First-principles data

Task: estimate the GGA-PBEsol result for Al<sub>3</sub>Ga<sub>2</sub>InN<sub>12</sub>Sc<sub>6</sub> in #2.
Answer: enthalpy of formation -1.33 eV/atom

Task: estimate the r²SCAN result for a manganese atom occupying a tantalum lattice site (MnTa) in tantalum phosphide in #109 (Mn doping level: 25%) (remark: doubtful: the moment doesn't fit the electron count, so bands are partly filled on this k-mesh).
Answer: total spin magnetic moment of the cell 2.222 Bohr magnetons and maximum local spin moment 3.251 Bohr magnetons

Q: What does BEEF-vdW give for a neutral tantalum vacancy (VTa) in Nb<sub>6</sub>PdTa in #139 (32-atom host supercell, chemical potentials taken from the elemental phases) (remark: doubtful: it includes the strain energy of another functional's geometry)?
A: The defect formation energy is 2.20 eV.

Task: estimate the HSEsol result for CsI<sub>3</sub>Yb(001) in #62 (16.6 Å thick film) (remark: 4f levels left out).
Answer: ionisation energy 6.96 eV

Task: estimate the LDA result for Se substituting for Br in YHBrI in P63mc (1 in 8) (remark: doubtful).
Answer: calculated widest gap in the density of states around E<sub>F</sub> 2.728 eV

Task: estimate the HSE12 result for niobium digermanide(0001) in #181 (13.5 Å thick film).
Answer: work function φ 4.34 eV

Task: estimate the HSE result for Ni<sub>5</sub>Pd(10-10) in #164 (8.8 Å thick film) (remark: doubtful: the cells may be in different spin or electronic states, so their differences needn't come from the stated change).
Answer: magnetic moment per atom 0.81 μ_B/atom

Task: estimate the GGA-PBEsol result for Ag substituting for Pd in ScPdAuCu in I-4m2 (1 in 8).
Answer: mean density of states in a window of roughly ±0.4 eV centred on E<sub>F</sub> 0.370 states/eV per atom

Task: estimate the PET-MAD-S 1.6 (machine-learned potential) result for Ca<sub>2</sub>Cu<sub>3</sub> in #164.
Answer: atomic volume 23.9 Å3/atom

Task: estimate the HSEsol result for Pd<sub>3</sub>Sb<sub>2</sub>(010) in #72 (16.3 Å thick film).
Answer: mean density of states in a window of roughly ±0.2 eV centred on E<sub>F</sub> 0.313 states/eV per atom

Task: estimate the HSE result for HfN<sub>2</sub>Sc(11-20) in #166 (4.8 Å thick film).
Answer: calculated bandgap energy 0.00 eV

Task: estimate the HSEsol result for Hf4Pt2NiPdGe4 in Cm (remark: doubtful: it includes the strain energy of another functional's geometry).
Answer: ΔE<sub>mix</sub> vs. R3m Hf<sub>2</sub>PtNiGe<sub>2</sub> and R3m Hf<sub>2</sub>PtPdGe<sub>2</sub> 1.910 meV per atom

Q: What does LDA give for ZrTaAlC in Imm2 (remark: doubtful: it includes the strain energy of another functional's geometry)?
A: The enthalpy of formation is -0.66 eV/atom.

Task: estimate the B3LYP result for CdGa<sub>2</sub>In<sub>2</sub>Se<sub>4</sub>Te<sub>4</sub>Zn in #5 (remark: doubtful: it includes the strain energy of another functional's geometry).
Answer: ΔE<sub>mix</sub> vs. C2 CdInGaSe<sub>2</sub>Te<sub>2</sub> and C2 ZnInGaSe<sub>2</sub>Te<sub>2</sub> 3.340 meV per atom

Q: What does M06-2X give for Se substituting for Te in LaBiTe in P4/nmm (1 in 8) (remark: doubtful)?
A: The calculated widest gap in the density of states around E<sub>F</sub> is 2.171 eV and the calculated energy gap between occupied and unoccupied states is 2.171 eV.

Q: What does HSE give for an iron atom occupying a manganese lattice site (FeMn) in potassium manganese trifluoride in #62 (site fraction 1/8) (remark: not the ground state)?
A: The calculated widest gap in the density of states around E<sub>F</sub> is 3.490 eV, the calculated energy gap between occupied and unoccupied states is 3.490 eV, the total spin magnetic moment of the cell is 39 Bohr magnetons and the maximum local spin moment is 4.466 Bohr magnetons.